MACE-MPA-0 (machine-learned potential) gives tetragonal O3Sc4 (I4/mmm) (remark: without LO-TO splitting) a top optical phonon of 371 cm⁻¹.

MACE-MPA-0 (machine-learned potential) gives Ga2BN3 (Imm2) (at 5 GPa) (remark: without LO-TO splitting) a top optical phonon of 870 cm⁻¹.

SevenNet-l3i5 (machine-learned potential) gives PbZnSTe (I-4m2) (remark: without LO-TO splitting) a top optical phonon of 250 cm⁻¹.

PET-OMat-S (machine-learned potential) gives tetragonal CaMnP2V (I-4m2) (remark: without LO-TO splitting) a top optical phonon of 378 cm⁻¹.

PET-MAD-S 1.6 (machine-learned potential) predicts that tetragonal Al2InN4Sc (P4/mmm) (remark: without LO-TO splitting) has a top optical phonon of 677 cm⁻¹.

SevenNet-l3i5 (machine-learned potential) predicts that tetragonal Ge4LiTiZr4 (P4/m) (remark: without LO-TO splitting) has a top optical phonon of 309 cm⁻¹.

MACE-MPA-0+D3(BJ) (machine-learned potential) predicts that triclinic Ge2O5Zn (P-1) (remark: without LO-TO splitting) has a top optical phonon of 785 cm⁻¹.

PET-OMAD-S (machine-learned potential) predicts that triclinic BiInNa (P1) (remark: without LO-TO splitting) has a top optical phonon of 165 cm⁻¹.

PET-MAD-S 1.6 (machine-learned potential) predicts that V4GaGe (P4/mmm) (remark: without LO-TO splitting) has a top optical phonon of 320 cm⁻¹.

DFT-LDA predicts that orthorhombic CdPbSe2 (Pmmn) (remark: without LO-TO splitting) has a top optical phonon of 210 cm⁻¹.

MACE-MPA-0 (machine-learned potential) gives tetragonal CoPt7Si2 (I4/mmm) (remark: without LO-TO splitting) a top optical phonon of 376 cm⁻¹.

SevenNet-l3i5 (machine-learned potential) predicts that Fe2Ru4InGa (P4/mmm) (remark: without LO-TO splitting) has a top optical phonon of 232 cm⁻¹.

PET-OMat-S (machine-learned potential) predicts that Al3NiPt (P3m1) (remark: without LO-TO splitting) has a top optical phonon of 370 cm⁻¹.

HSE12 gives tetragonal FeMgSc2 (P4/mmm) (+1% biaxial strain parallel to (001)) (remark: without LO-TO splitting) a top optical phonon of 296 cm⁻¹.

MACE-MPA-0 (machine-learned potential) predicts that monoclinic MoPtSnTe6 (Cm) (remark: without LO-TO splitting) has a top optical phonon of 154 cm⁻¹.

MACE-MPA-0 (machine-learned potential) gives rhombohedral O8Zr5 (R-3m) (remark: doubtful: it relaxed to a cell whose proportions differ from the given one's by over 8%; without LO-TO splitting) a top optical phonon of 490 cm⁻¹.

rev-vdW-DF2 gives trigonal Ge3Se2Te (P3m1) (remark: without LO-TO splitting) a top optical phonon of 191 cm⁻¹.

HSE06+D3 gives triclinic C4H4O2 (P-1) (at a pressure of 4 GPa) (remark: without LO-TO splitting) a top optical phonon of 3179 cm⁻¹.

GGA-PBEsol gives Nb3MoCo2Cu2 (P4mm) (remark: without LO-TO splitting) a top optical phonon of 244 cm⁻¹.

GGA-PBEsol predicts that cubic Cu7In (Fm-3m) (remark: without LO-TO splitting) has a top optical phonon of 264 cm⁻¹.

MACE-MPA-0 (machine-learned potential) predicts that cubic GaOSc3 (Pm-3m) (remark: without LO-TO splitting) has a top optical phonon of 433 cm⁻¹.

r2SCAN+D3(BJ) predicts that orthorhombic C6H6N2O2 (Pna2_1) (at a pressure of 4 GPa) (remark: without LO-TO splitting) has a top optical phonon of 3466 cm⁻¹.

SevenNet-0 (machine-learned potential) gives orthorhombic C3CrHfTa (Imm2) (remark: without LO-TO splitting) a top optical phonon of 627 cm⁻¹.

MACE-MPA-0 (machine-learned potential) gives trigonal Au3Ga6Pd (P3m1) (remark: without LO-TO splitting) a top optical phonon of 171 cm⁻¹.